Simulation summary

| formula | space group | method | result |
|---|---|---|---|
| TiNbZn | C2/m, no. 12 | r²SCAN | magnetic moment per atom 0.00 μ_B/atom |
| TlCrH2Cl8 | P-1 | r2SCAN+U+rVV10 shifted to the HSE06 gap | long-wavelength index of refraction 1.94; optical dielectric constant 3.76; refractive index n (λ = 589 nm) 2.01; long-wavelength refractive-index anisotropy 0.211; optical anisotropy Δn (589 nm) 0.235; Abbe coefficient 16 |
| RhIrGe2 | Pmn21 | r²SCAN | C44 84.1 GPa; C55 76.9 GPa; C66 102 GPa |
| TlCuFeF6 | C2, no. 5 | r2SCAN+U | occupation n_6s per Tl atom 1.9; barycentre of the filled part of the Tl 6s band referenced to the valence band edge Ev -1.41 eV; occupation n_6p per Tl atom 0.3; barycentre of the filled part of the Tl 6p band referenced to the valence band edge Ev -3.14 eV; occupation n_3d per Cu atom 9.1; barycentre of the filled part of the Cu 3d band referenced to the valence band edge Ev -3.08 eV |
| Na2CaNpO4 | P2/m | r2SCAN+U | theoretical band gap Eg 1.97 eV |
| Ba3Pb5 | Cmcm, no. 63 | r²SCAN | interband ε2 at 3 eV 13; interband ε2 at 5 eV 4.9 |
| LiBaLaTeO6 | F-43m, no. 216 | r²SCAN | average Bader charge of Li 0.91 e; average Bader charge of Ba 1.58 e; average Bader charge of La 2.22 e; average Bader charge of Te 3.40 e; average Bader charge of O -1.35 e |
| TaSiP | P4/nmm | r²SCAN | formation energy -0.66 eV atom⁻¹ |